Computed values

Compound & Symmetry & Functional & Remark & Result \\
\hline
C3 Eu4 I3 Li1 N6 & P63/mmc & r2SCAN meta-GGA & - & dE_g/dP -25.2 meV/GPa; calculated derivative of the band gap with respect to ln V 1.16 eV; calculated aV (lowest direct gap) 1.16 eV; d(log moment)/d(log volume) 0.01; hydrostatic bulk modulus 45.9 GPa \\
Al2 Br6 I2 Pb1 & C2/m & r2SCAN+rVV10 & - & dE_g/dP -111 meV/GPa; calculated derivative of the band gap with respect to ln V 1.03 eV; calculated aV (lowest direct gap) 0.37 eV; hydrostatic bulk modulus 9.3 GPa \\
Ca1 Hf1 O6 Te1 & P-31c & r2SCAN meta-GGA & - & dE_g/dP 43.0 meV/GPa; calculated derivative of the band gap with respect to ln V -3.95 eV; calculated aV (lowest direct gap) -3.51 eV; hydrostatic bulk modulus 91.9 GPa \\
Ba2Cu3O5 & Cmmm & r2SCAN meta-GGA & - & dE_g/dP 3.4 meV/GPa; calculated derivative of the band gap with respect to ln V -0.34 eV; calculated aV (lowest direct gap) -0.56 eV; d(log moment)/d(log volume) 0.11; hydrostatic bulk modulus 98.4 GPa \\
As2 O9 Zr2 & Cmce & r2SCAN meta-GGA & - & dE_g/dP 32.5 meV/GPa; calculated derivative of the band gap with respect to ln V -4.45 eV; calculated aV (lowest direct gap) -4.44 eV; hydrostatic bulk modulus 137 GPa \\
CuSe3I & R-3m & r2SCAN+rVV10 & - & dE_g/dP -3.7 meV/GPa; calculated derivative of the band gap with respect to ln V 0.08 eV; calculated aV (lowest direct gap) -0.26 eV; hydrostatic bulk modulus 22.7 GPa \\
Bi2 I1 O4 Pr1 & P4/mmm & r2SCAN meta-GGA & 4f levels left out & dE_g/dP 93.1 meV/GPa; calculated derivative of the band gap with respect to ln V -5.73 eV; hydrostatic bulk modulus 61.6 GPa \\
C14H10N4 & P-1 & r2SCAN+rVV10 & - & dE_g/dP -84.1 meV/GPa; calculated derivative of the band gap with respect to ln V 1.18 eV; calculated aV (lowest direct gap) 0.84 eV; hydrostatic bulk modulus 14.0 GPa \\
Ba3 Cr2 O9 Ta1 & Ama2 & r2SCAN+U & - & dE_g/dP -3.6 meV/GPa; calculated derivative of the band gap with respect to ln V 0.54 eV; calculated aV (lowest direct gap) 0.53 eV; d(log moment)/d(log volume) 0.36; hydrostatic bulk modulus 148 GPa \\
As2 Ca1 F2 Fe2 Sr1 & P4mm & r2SCAN meta-GGA & - & dE_g/dP -24.6 meV/GPa; calculated derivative of the band gap with respect to ln V 1.68 eV; calculated aV (lowest direct gap) 2.34 eV; d(log moment)/d(log volume) 0.48; hydrostatic bulk modulus 68.4 GPa \\
Sr2CoRuO6 & C2/m & r2SCAN+U & - & dE_g/dP -0.8 meV/GPa; calculated derivative of the band gap with respect to ln V 0.13 eV; calculated aV (lowest direct gap) 0.10 eV; d(log moment)/d(log volume) 0.23; hydrostatic bulk modulus 162 GPa \\
B1 Ba2 N3 Sr1 & P4/mmm & r2SCAN meta-GGA & - & dE_g/dP -39.9 meV/GPa; calculated derivative of the band gap with respect to ln V 2.60 eV; calculated aV (lowest direct gap) 2.68 eV; hydrostatic bulk modulus 65.0 GPa \\